PdAuBi4 in P21/c / PET-OMat-S (machine-learned potential) / lowest Γ-point phonon frequency excluding acoustic modes (imaginary reported as negative): 25.59 cm⁻¹
Rb2MgClBr3 in Immm / HSE06 / length of lattice vector a: 5.038 angstrom / lattice parameter b: 5.349 angstrom / c: 17.20 angstrom / volumetric mass density: 3.369 g/cm³ / ⟨d$_{NN}$⟩: 2.864 angstrom / shortest interatomic distance d$_{min}$: 2.519 angstrom
NbSi4C5 in I-4m2, neutral C-on-Si antisite (site 2 of 2), 50-atom cell / PBEsol / average DOS within approximately ±0.4 eV of the Fermi level: 0.257 states/eV per atom
orthorhombic nickel vanadium oxide NiV$_2$O$_6$(010) in Amm2, 5.3 Å film / r2SCAN / maximum local spin moment: 1.552 μB
hexagonal intermetallic Sc$_2$Zn$_3$Al(10-10) in P6$_3$/mmc, 9.1 Å film / HSE06 / E$_{vac}$ − E$_F$: 3.5 eV
triclinic CuIn$_2$Se$_3$Cl in P1, V$_{\mathrm{In}}$[0] defect (site 2 of 2), 35-atom cell / HSE06 / theoretical HOMO-LUMO gap: 1.099 eV / net magnetic moment of the simulation cell (spin only): 1 μB / maximum local spin moment: 0.326 μB
trigonal HfSTe in P3m1, sheet, 1 layer / TM / ionization energy: 4.7 eV
monoclinic Mg$_2$Ge$_2$PSb$_3$ in C2 / PBEsol / ΔE$_f$: -0.1 eV atom⁻¹
Ga12TeSe5S4 in P2/m / MACE-MPA-0 (machine-learned potential) / K$_0$: 41 GPa
monoclinic TaMoS$_3$Se in Cm, sheet, 1 layer / r2SCAN+D3(BJ) / ΔE$_f$: -1.0 eV atom⁻¹
tetragonal intermetallic Sc$_2$Pt$_2$In in P4/mbm, In$_{\mathrm{Sc}}$[0] defect, 30-atom cell, from the pure elements / MACE-MPA-0 (machine-learned potential) / E$_f$: 1.6 eV
tetragonal intermetallic MoCu$_4$(110) in I4/mmm, 5.4 Å film / SG4 (remark: doubtful: it includes the strain energy of another functional's geometry) / surface energy per unit area: 2.3 J m-2
orthorhombic hafnium oxide HfO$_2$(100) in Pmn2$_1$, 8.5 Å film / PET-OMAD-S+D3(BJ) (machine-learned potential) / surface energy per unit area: 2.3 J m-2
tetragonal intermetallic VIr$_2$(001) in I4$_1$/amd, 5.8 Å film / LDA (remark: doubtful: it includes the strain energy of another functional's geometry) / surface energy per unit area: 3.8 J m-2
trigonal intermetallic RhCo$_2$Ag in P3m1, Zn$_{\mathrm{Co}}$ defect (next to 9 Co and 3 Rh), 1 in 18 / r2SCAN (remark: doubtful: the cells may differ in a second way, such as a distortion that only some of them made, so their differences needn't come from the stated change) / ΔE$_{sub}$: -0.2 eV
rhombohedral CdSbO$_3$ in R3, F$_{\mathrm{i}}$[0] defect, 30-atom cell / HSEsol (remark: doubtful: the moment doesn't fit the electron count, so bands are partly filled on this k-mesh) / theoretical max. energy gap near E$_F$: 0.356 eV / theoretical HOMO-LUMO gap: 0.000 eV / net magnetic moment of the simulation cell (spin only): 0.777 μB / maximum local spin moment: 0.251 μB
AlIn2Sb3 in Imm2 / PET-OMAD-S (machine-learned potential) / ΔE$_f$: 0.0 eV atom⁻¹
triclinic In$_4$Ga$_2$As$_3$Sb$_3$ in P1 / r2SCAN / length of lattice vector a: 4.365 angstrom / lattice parameter b: 8.773 angstrom / c: 9.791 angstrom
orthorhombic niobium platinum silicide NbPtSi in Pnma / HSE06 / average DOS within approximately ±0.4 eV of the Fermi level: 0.417 states/eV per atom
intermetallic BaZnAl$_3$, (100) film, about 13 Å thick, with Mg for the outermost Zn / r2SCAN / theoretical energy gap: 0.0 eV
Ta2Pt2SiGe in Pmn21 / PBEsol / average DOS within approximately ±0.4 eV of the Fermi level: 0.540 states/eV per atom / mixing enthalpy with respect to Pnma TaPtSi and Pnma TaPtGe: 1.913 meV per atom
monoclinic intermetallic CoNi$_4$(100) in C2/m, 3.5 Å film / PBEsol / surface energy per unit area: 2.7 J m-2
tetragonal ZnV$_2$O$_4$, Ni$_{\mathrm{V}}$ defect, 1 in 8 / HSE06 (remark: not the ground state) / average DOS within approximately ±0.4 eV of the Fermi level: 0.001 states/eV per atom / net magnetic moment of the simulation cell (spin only): 15 μB / maximum local spin moment: 1.732 μB
monoclinic aluminum titanium niobium oxide AlTiNbO$_6$ in Cc, Ge$_{\mathrm{Al}}$ defect, 1 in 4 / r2SCAN / theoretical max. energy gap near E$_F$: 3.366 eV / theoretical HOMO-LUMO gap: 0.146 eV